Simulation summary

TcVBr6 (space group R3, no. 146)
functional: r2SCAN+rVV10
ΔE_f: -0.88 eV/atom

ZrFeI (space group P-3m1, no. 164)
functional: r2SCAN+rVV10
ΔE_f: -0.50 eV/atom

TlCl2 (space group I41/a, no. 88)
functional: rev-vdW-DF2
ΔE_f: -0.93 eV/atom

PtLuAs (space group P63/mmc, no. 194)
functional: DFT-PBE
ΔE_f: -1.11 eV/atom

Li2SnBr6 (space group R-3)
functional: r2SCAN+rVV10
ΔE_f: -1.22 eV/atom

La2Co2PdP4 (space group P-4m2)
functional: DFT (r2SCAN)
ΔE_f: -1.05 eV/atom

H3Br4O2Cl (space group P1, no. 1)
functional: HSE06+D3
ΔE_f: -0.44 eV/atom

Ba2MgMoO6 (space group R-3m)
functional: r2SCAN+rVV10
ΔE_f: -2.91 eV/atom

LuSF (space group P4/nmm, no. 129)
functional: DFT (r2SCAN)
ΔE_f: -3.22 eV/atom

OsMnLi2O6 (space group R3, no. 146)
functional: DFT (r2SCAN)
ΔE_f: -1.72 eV/atom

AlCuKF6 (space group P-421m, no. 113)
functional: DFT (r2SCAN)
ΔE_f: -3.01 eV/atom

BaMnO3 (barium manganese trioxide) (space group R-3m, no. 166)
functional: DFT (r2SCAN)
ΔE_f: -2.59 eV/atom

Ir3OsLu2B4 (space group C2, no. 5)
functional: DFT (r2SCAN)
ΔE_f: -0.72 eV/atom

V2BiNaO6 (space group P4mm, no. 99)
functional: DFT (r2SCAN)
ΔE_f: -2.20 eV/atom

HfSiSe (hafnium silicon selenide) (space group P4/nmm, no. 129)
functional: r2SCAN+rVV10
ΔE_f: -1.13 eV/atom

La2NBr2 (space group R-3m, no. 166)
functional: r2SCAN+rVV10
ΔE_f: -1.93 eV/atom

CrRbBr3 (space group P63/mmc, no. 194)
functional: DFT-PBE
ΔE_f: -1.09 eV/atom

Rb2MnSe2 (space group Ibam)
functional: r2SCAN+rVV10
ΔE_f: -1.28 eV/atom

LiMn8Ge3 (space group Immm)
functional: DFT (r2SCAN)
ΔE_f: -0.13 eV/atom

Ca2TiReO6 (space group P-1)
functional: DFT (r2SCAN)
ΔE_f: -2.80 eV/atom

KYGeS4 (space group P21)
functional: r2SCAN+rVV10
ΔE_f: -1.47 eV/atom

Ge5As2Te8 (space group P-3m1, no. 164)
functional: r2SCAN+rVV10
ΔE_f: -0.01 eV/atom

Na2PbO3 (sodium metaplumbate) (space group Immm, no. 71)
functional: DFT (r2SCAN)
ΔE_f: -1.44 eV/atom
observed: Na2PbO3 (phase not stated): formation enthalpy = -205 kcal/mol (298 K)

Nb2Ra3O8 (space group R-3m, no. 166)
functional: r2SCAN+rVV10
ΔE_f: -3.14 eV/atom

rock-salt carborundum (space group Fm-3m, no. 225)
functional: DFT (r2SCAN)
ΔE_f: 0.53 eV/atom
observed: SiC (phase not stated): formation enthalpy = -65.3 kJ/mol (298 K, marked uncertain)

Mn2Ca2Si2C (space group C2/m, no. 12)
functional: DFT (r2SCAN)
ΔE_f: -0.38 eV/atom

TbPdAu6 (space group Fm-3m)
functional: DFT (r2SCAN)
ΔE_f: -0.32 eV/atom

Sn2IrEu (space group Cmcm, no. 63)
functional: DFT (r2SCAN)
ΔE_f: -0.66 eV/atom

Mn2Mg4SiO8 (space group I4/mmm, no. 139)
functional: r2SCAN+U
ΔE_f: -2.73 eV/atom

Rb3AuO (space group Cmcm)
functional: DFT (r2SCAN)
ΔE_f: -0.76 eV/atom

CaLu4Si3 (space group P-6c2)
functional: DFT (r2SCAN)
ΔE_f: -0.69 eV/atom

TiCrO3 (space group P-1, no. 2)
functional: r2SCAN+rVV10
ΔE_f: -2.84 eV/atom